the study of a defect (r2SCAN+rVV10, against HSE06's band edges) gives Pd on As's site in TlAgPbAs2S5 in P-1 a defect formation energy at mid-gap under the most favorable growth conditions of 1.40 eV. the study of a defect (r2SCAN, against HSE06's band edges) gives a S interstitial in beta-GaN a defect formation energy at mid-gap under the most favorable growth conditions of 7.82 eV and a formation energy of the interstitial with the Fermi level at midgap, referenced to the pure element of 6.53 eV. the study of a defect (r2SCAN, against HSE06's band edges) gives a substitutional Ni impurity at the In site in InP a defect formation energy at mid-gap under the most favorable growth conditions of 1.90 eV. the study of a defect (r2SCAN, against HSE06's band edges) gives a Be interstitial in X2 phase Y2SiO5 a defect formation energy at mid-gap under the most favorable growth conditions of -0.02 eV and a formation energy of the interstitial with the Fermi level at midgap, referenced to the pure element of -1.14 eV. the study of a defect (r2SCAN, against HSE06's band edges) predicts that a substitutional Zn impurity at the Al site in Al4C2SeS in I-4, tetragonal has a defect formation energy at mid-gap under the most favorable growth conditions of 2.05 eV and a mid-gap defect formation energy minimised over sites and allowed chemical potentials of 2.05 eV. the study of a defect (r2SCAN, against HSE06's band edges, with one trapped carrier's self-interaction removed) predicts that Ca on Zr's site in PbZrO3 in Pbam has a defect formation energy at mid-gap under the most favorable growth conditions of 0.00 eV. the study of a defect (r2SCAN, against HSE06's band edges, with one trapped carrier's self-interaction removed) predicts that a substitutional K impurity at the Ra site in Ra2SiS4 in Pnma, orthorhombic has a defect formation energy at mid-gap under the most favorable growth conditions of -0.70 eV. the study of a defect (r2SCAN, against HSE06's band edges) predicts that an Au interstitial in Mg2SrO3 in Immm, orthorhombic has a defect formation energy at mid-gap under the most favorable growth conditions of 4.06 eV and a formation energy of the interstitial with the Fermi level at midgap, referenced to the pure element of 4.06 eV. the study of a defect (r2SCAN, against HSE06's band edges) predicts that a Na interstitial in Ir3Si5 in P21/c, monoclinic has a defect formation energy at mid-gap under the most favorable growth conditions of 2.64 eV and a formation energy of the interstitial with the Fermi level at midgap, referenced to the pure element of 2.64 eV. the study of a defect (r2SCAN, against HSE06's band edges) predicts that Si on Sn's site in orthorhombic ZnSnN2 in Pna21 has a defect formation energy at mid-gap under the most favorable growth conditions of 0.62 eV and a mid-gap defect formation energy minimised over sites and allowed chemical potentials of 0.62 eV. the study of a defect (r2SCAN, against HSE06's band edges) gives a substitutional La impurity at the Ti site in Ti3Y2O9 in Pnma, orthorhombic a defect formation energy at mid-gap under the most favorable growth conditions of 3.79 eV. the study of a defect (r2SCAN+rVV10, against HSE06's band edges, with one trapped carrier's self-interaction removed) predicts that a substitutional Au impurity at the Cd site in BeCdTe2 in Pna21, orthorhombic has a defect formation energy at mid-gap under the most favorable growth conditions of 0.00 eV. the study of a defect (r2SCAN, against HSE06's band edges) gives a substitutional vanadium impurity at the Ga site in GaZn2CuTe4 in I-42m, tetragonal a defect formation energy at mid-gap under the most favorable growth conditions of 0.69 eV. the study of a defect (r2SCAN, against HSE06's band edges) gives an Al interstitial in Sc3YO6 in P21/m, monoclinic a defect formation energy at mid-gap under the most favorable growth conditions of -1.48 eV and a formation energy of the interstitial with the Fermi level at midgap, referenced to the pure element of -1.70 eV. the study of a defect (r2SCAN, against HSE06's band edges) gives a Co interstitial in Zn3CdS4 in P-43m, cubic a defect formation energy at mid-gap under the most favorable growth conditions of 1.74 eV and a formation energy of the interstitial with the Fermi level at midgap, referenced to the pure element of 1.74 eV. the study of a defect (r2SCAN+rVV10, against HSE06's band edges) predicts that a Mg interstitial in Bi4Cu3La3 in I-43d, cubic has a defect formation energy at mid-gap under the most favorable growth conditions of 3.36 eV and a formation energy of the interstitial with the Fermi level at midgap, referenced to the pure element of 2.80 eV.